| Formula | Space group | System | measured | Functional | Remark | Result |
|---|---|---|---|---|---|---|
| MgPtPdSn | F-43m, No. 216 | - | - | SevenNet-l3i5 (machine-learned potential) | - | elastic stiffness constant C<sub>11</sub> 125.7 GPa; elastic stiffness constant C<sub>12</sub> 137.5 GPa; elastic stiffness constant C<sub>44</sub> 47.72 GPa |
| Sc<sub>3</sub>GaO | P6<sub>3</sub>/mmc, No. 194 | - | - | DFT (r2SCAN) | - | intrinsic resistivity at 300 K 120.8 uOhm cm |
| MgCdZn2Se2S2 | C2 | -2.25% biaxial strain in the (001) plane, other dimensions held | - | LMBJ | - | calculated bandgap 3.26 eV |
| CdZn<sub>3</sub>Se<sub>3</sub>Te | Cm, No. 8 | -3% uniaxial strain parallel to [001] | - | hybrid DFT (HSE06) | - | cell parameter a 15.55 Å; lattice constant b 4.214 Å; lattice constant c 7.032 Å; density 5.440 g/cm^3; mean nearest-neighbour distance 2.522 Å; smallest first-neighbour distance of tellurium 2.588 Å |
| Mg<sub>2</sub>GeO<sub>4</sub> | Imma, No. 74 | constrained to the Mg<sub>2</sub>SiO<sub>4</sub> lattice | Mg2GeO4 (spinel, Fd-3m): optical gap 5.1 eV (film, spectroscopic ellipsometry) | GW (G₀W₀@PBEsol) | - | calculated min. direct gap 6.198 eV |
| Mo<sub>3</sub>In | P4/mmm, No. 123 | - | - | SOGGA | - | elastic Debye temperature θ<sub>D</sub> 370.1 K |
| BiScS<sub>3</sub> | P2<sub>1</sub>/m, No. 11 | constrained to the BiInS<sub>3</sub> lattice | - | r2SCAN0 | - | calculated bandgap 3.10 eV |
| RbKPdBr4 | Pmmm | +3.38% shear strain between [001] and [100] | - | r2SCANh | - | calculated min. direct gap 2.321 eV |
| Zn3Al2S5Se | R3 | -0.5% biaxial strain in the (0001) plane | - | DFT (r2SCAN) | - | strain energy 0.349 meV/atom; average of the two in-plane principal stresses (tension taken as positive) -0.536 GPa |
| Ca<sub>4</sub>As<sub>2</sub>HBr | R-3m, No. 166 | - | - | HSEsol | - | calculated min. direct gap 2.380 eV |
| Lu<sub>2</sub>Sc<sub>3</sub>In<sub>2</sub>N<sub>7</sub> | R3m, No. 160 | - | - | DFT (r2SCAN) | - | density 7.842 g/cm^3; mean nearest-neighbour distance 2.296 Å; cell parameter a 3.278 Å; lattice constant c 55.45 Å; average nearest-neighbor distance at the 6-coordinate Lu site 2.329 Å |
| Al<sub>3</sub>InAs<sub>4</sub> | P-43m, No. 215 | under 1.5 GPa pressure | - | DFT (r2SCAN) | without LO-TO splitting | top zone-centre optical mode 376 cm-1 |
| TaV<sub>2</sub>N<sub>3</sub> | P6<sub>3</sub>mc, No. 186 | - | - | DFT (PBEsol) | without LO-TO splitting | top zone-centre optical mode 720 cm-1 |
| RuNiGaAl | Pmmm | - | - | DFT (PBEsol) | - | volume per atom 12.5 Å^3/atom |
| Br2 I1 Li1 | No. 194 | - | - | BEEF-vdW | - | hole effective mass (harmonic mean over directions) 1.324 mₑ; elastic stiffness constant C<sub>11</sub> 20.36 GPa; elastic stiffness constant C<sub>12</sub> 8.32 GPa; elastic stiffness constant C<sub>13</sub> 9.10 GPa; elastic stiffness constant C<sub>33</sub> 80.58 GPa |
| SrPtAl | P-62m | - | - | DFT (PBEsol) | without LO-TO splitting | top zone-centre optical mode 311 cm-1 |
| Na<sub>4</sub>Be<sub>4</sub>AsP<sub>3</sub> | I4mm, No. 107 | - | - | DFT (r2SCAN) | - | cell parameter a 5.363 Å; lattice constant c 13.43 Å; density 2.544 g/cm^3; mean nearest-neighbour distance 2.471 Å; smallest first-neighbour distance of arsenic 2.350 Å; distance from arsenic to the furthest atom in its first coordination sphere 2.350 Å |
| Ga<sub>4</sub>Al<sub>2</sub>SbAs<sub>5</sub> | C2, No. 5 | - | - | PET-MAD-S 1.6 (machine-learned potential) | - | maximum phonon frequency at Γ (simulation cell) 285.3 cm-1 |
| hcp Ir | P63/mmc | - | - | DFT (LDA) | - | electronic DOS in a window of about ±0.2 eV centered on the Fermi energy 1.167 states/eV per atom; ⟨v<sub>F</sub>⟩ 5.328 10⁵ m/s |
| NbAg<sub>4</sub> | I4/m, No. 87 | (001) biaxial strain, ε = -1% | - | DFT (r2SCAN) | - | volume per atom 17.2 Å^3/atom |
| K2SnSe3 | P-1 | -1% biaxial strain in the (001) plane | - | RS-DDH | - | calculated bandgap 3.24 eV |
| Zr<sub>6</sub>Cr<sub>3</sub>CuIr<sub>2</sub> | Cmmm, No. 65 | - | - | hybrid DFT (HSE06) | - | calculated bandgap 0.00 eV |
| Ti<sub>2</sub>PdAl<sub>8</sub> | P4/mmm, No. 123 | - | - | hybrid DFT (HSE06) | - | electronic DOS in a window of about ±0.4 eV centered on the Fermi energy 0.372 states/eV per atom |
| Sc<sub>2</sub>In<sub>2</sub>Al<sub>3</sub>N<sub>7</sub> | R3m, No. 160 | - | - | DFT (PBEsol) | - | hole effective mass (harmonic mean over directions) 0.620 mₑ; G<sub>VRH</sub> 139.7 GPa; aggregate Young's modulus Y (VRH) 345.4 GPa; elastic stiffness constant C<sub>11</sub> 420.6 GPa; elastic stiffness constant C<sub>12</sub> 134.6 GPa |